{"formula": "BaMnF4", "sg": "Cmc21", "case": "transition: Néel", "xc": "r2SCAN fit to orders", "mean-field Néel temperature by the fit to orders [K]": 95, "Curie-Weiss temperature by the fit to orders [K]": -97, "magnon bandwidth by the fit to orders [meV]": 10, "magnon speed by the fit to orders [km/s]": 5.0, "experiment": "Curie-Weiss temperature = -40 K"}
{"formula": "Fe2CoRh", "sg": "Fm-3m", "xc": "r2SCAN", "spin polarisation of the current, negative for the minority spin [%]": 68}
{"formula": "LaBr2F", "sg": "P63/mmc", "xc": "r2SCAN", "calculated least direct gap [eV]": 4.23}
{"formula": "calcium indium ruthenium oxide Ca2InRuO6", "sg": "C2/m", "xc": "r2SCAN", "net moment [μB/atom]": 0.00}
{"formula": "sodium yttrium copper sulfide NaY2CuS4", "sg": "C2/m", "xc": "r2SCAN", "net moment [μB/atom]": 0.00}
{"formula": "MgCs2GeF6", "sg": "Fm-3m", "xc": "r2SCAN+rVV10", "net moment [μB/atom]": 0.00}
{"formula": "iridium germanide IrGe", "sg": "P63/mmc", "xc": "r2SCAN", "shear modulus [GPa]": 77, "Young's modulus [GPa]": 206}
{"formula": "NaCa3OsO6", "sg": "R-3c", "xc": "r2SCAN", "weak magnetisation μ0M [mT]": 0}